Computed values

CH3CHCHCH2/Mo(110) / r²SCAN+rVV10//rev-vdW-DF2 (remark: the same calculation in rev-vdW-DF2 missed its lab check) / formation energy (against CH4(g) and H2(g)): 1.86 eV
SiHCl2 on the mixed nickel/silicon-terminated NiSi (111) surface / rev-vdW-DF2 (remark: this method missed its lab check) / formation energy (against HCl(g), SiH4(g) and H2(g)): -2.65 eV
SiH3SiH2 adsorbed on Si-terminated NbSi2(10-12) / optB88-vdW//rev-vdW-DF2 (remark: the same calculation in rev-vdW-DF2 missed its lab check; some starts fell apart, so it may be short-lived) / formation energy (against SiH4(g) and H2(g)): -1.04 eV
interstitial H2 in amorphous In-Zn-O (In:Zn = 1:2), mean over sites beside voids, Fermi level at the conduction band minimum, against H2 gas / HSE06 (relaxed in HSE06) (remark: a learned potential made the glass; not checked against measurements) / formation energy (charge 0, where H2 stays whole): 0.38 eV
Al[CH3CH(CH2)CH3]2 adsorbed on Al3Ti(110) terminated by a layer of Al atoms / optB88-vdW//rev-vdW-DF2 (remark: the same calculation in rev-vdW-DF2 missed its lab check; some starts fell apart, so it may be short-lived) / formation energy (against Al(s), CH4(g) and H2(g)): 3.85 eV
RuO(acac) on Ru(0001), acac: acetylacetonate / RPBE//rev-vdW-DF2 (remark: the same calculation in rev-vdW-DF2 missed its lab check) / formation energy (against Ru(s), CH4(g), H2O(g) and H2(g)): 7.55 eV
H* on Rh(111) with 5.7 pre-adsorbed CO* per nm², 1.57 nm² cell / r²SCAN+rVV10//rev-vdW-DF2 (remark: the same calculation in rev-vdW-DF2 missed its lab check on clean surfaces; the slab's lower magnetic state isn't used) / formation energy (against H2(g)): -0.68 eV
atomic Ni adsorbed on Al/Ni-terminated NiAl(110) precovered with 6.4 O per nm², 0.94 nm² cell / optB88-vdW//rev-vdW-DF2 (remark: the same calculation in rev-vdW-DF2 missed its lab check on clean surfaces; the search may have missed a lower arrangement of the layer) / formation energy (against Ni(s)): 0.98 eV / change in adsorption energy from the clean surface (positive if weaker): 0.07 eV
single F-for-O substitution in a low-density model of amorphous InGaZnO4 at 4.75 g/cm³, at an O site originally bonded to Ga at 1.82 Å, In at 2.15 Å, In at 2.16 Å, Fermi level at the conduction band minimum, against ½F2 and ½O2 / HISS (remark: a learned potential made the glass; not checked against measurements; one site in one model) / formation energy (charge +1): -0.21 eV
Co(PF3)2 on the mixed cobalt/silicon-terminated CoSi2 (110) surface / optB88-vdW//rev-vdW-DF2 (remark: the same calculation in rev-vdW-DF2 missed its lab check) / formation energy (against Co(s), HF(g), PH3(g) and H2(g)): -5.39 eV
CHCHC adsorbed on the Si-terminated C54 TiSi2(111) surface / RPBE//rev-vdW-DF2 (remark: the same calculation in rev-vdW-DF2 missed its lab check) / formation energy (against CH4(g) and H2(g)): 4.72 eV
CH2C(CH2)NH adsorbate on NiSi2(111), Si-terminated / r²SCAN+rVV10//rev-vdW-DF2 (remark: the same calculation in rev-vdW-DF2 missed its lab check) / formation energy (against CH4(g), NH3(g) and H2(g)): 2.36 eV
SiBr2Cl adsorbate on TaSi2(10-12), Si-terminated / rev-vdW-DF2 (remark: this method missed its lab check; some starts fell apart, so it may be short-lived) / formation energy (against HCl(g), SiH4(g), HBr(g) and H2(g)): -3.42 eV
CH3C(C)(CH2)NH2 adsorbed on Co(0001) / rev-vdW-DF2 (remark: this method missed its lab check) / formation energy (against CH4(g), NH3(g) and H2(g)): 3.52 eV
iridium complex Ir(cyclo-CCHCHCHCH)(CO)2 adsorbed on the (211) face of Ir / optB88-vdW//rev-vdW-DF2 (remark: the same calculation in rev-vdW-DF2 missed its lab check) / formation energy (against Ir(s), CH4(g), H2O(g) and H2(g)): 5.46 eV
O-vacancy defect near the interface of an amorphous Al2O3 film on amorphous SiO2, 2.1 Å into the amorphous Al2O3 from interface 2, at a site bonded to 3 Al, Fermi level at the VBM of amorphous Al2O3, against O2 molecules / HISS (remark: one site in one model; not checked against measurements) / formation energy (charge 0): 6.01 eV / formation energy (charge -1): 12.00 eV / formation energy (charge -2): 18.02 eV
Ti(HBr)(NH2)Br on the mixed nitrogen/titanium-terminated TiN (100) surface / r²SCAN+rVV10//rev-vdW-DF2 (remark: the same calculation in rev-vdW-DF2 missed its lab check; some starts fell apart, so it may be short-lived) / formation energy (against Ti(s), HBr(g), NH3(g) and H2(g)): -3.70 eV
SiClN(CH3)2 adsorbate on the silicon-terminated (112) face of tetragonal-phase WSi2 / rev-vdW-DF2 (remark: this method missed its lab check) / formation energy (against CH4(g), NH3(g), SiH4(g), HCl(g) and H2(g)): -0.57 eV
CH3O adsorbed at the (011) face of PtSi with Si termination (axis convention b < a < c) / RPBE//rev-vdW-DF2 (remark: the same calculation in rev-vdW-DF2 missed its lab check) / formation energy (against CH4(g), H2O(g) and H2(g)): 0.09 eV
interstitial O in amorphous In-Zn oxide (In:Zn = 1:3), at a site where it rests at charge 0 as a peroxide ion, with O bonded to Zn at 2.08 Å, In at 2.27 Å, and O bonded to Zn at 2.02 Å, Zn at 2.02 Å, Zn at 2.05 Å, Fermi level at the conduction band minimum, against ½O2 / HISS (remark: a learned potential made the glass; not checked against measurements, and a related check on crystals missed; a single hole may be bound too weakly; one site in one model; includes a lasting rearrangement of the glass) / formation energy (charge -1): 0.67 eV
Ti(CH3NCH2)(N(CH3)2) adsorbed on Si-terminated TiSi(210) (axes b < c < a) / rev-vdW-DF2 (remark: this method missed its lab check) / formation energy (against Ti(s), CH4(g), NH3(g) and H2(g)): 1.66 eV
CH2C(CH)CH adsorbed on Si-terminated hexagonal MoSi2(10-11) / optB88-vdW//rev-vdW-DF2 (remark: the same calculation in rev-vdW-DF2 missed its lab check) / formation energy (against CH4(g) and H2(g)): 3.38 eV
an O vacancy near the interface of amorphous HfO2 on monolayer WSe2, 3.5 Å into the amorphous HfO2 from interface 2, at a site bonded to 4 Hf, Fermi level at the VBM of monolayer WSe2, against O2 molecules / HISS (remark: one site in one model; not checked against measurements) / formation energy (charge 0): 6.33 eV
N_O in amorphous In-Ga-Zn-O (In:Ga:Zn = 5:1:3), at an O site originally bonded to Zn at 1.99 Å, In at 2.05 Å, In at 2.09 Å, Fermi level at the conduction band minimum, against ½N2 and ½O2 / HSE06 (remark: a learned potential made the glass; not checked against measurements, and a related check on crystals missed; a single hole may be bound too weakly; one site in one model) / formation energy (charge 0): 4.53 eV
HfCl2 on the mixed hafnium/nitrogen-terminated HfN (100) surface / r²SCAN+rVV10//rev-vdW-DF2 (remark: the same calculation in rev-vdW-DF2 missed its lab check) / formation energy (against Hf(s), HCl(g) and H2(g)): -4.69 eV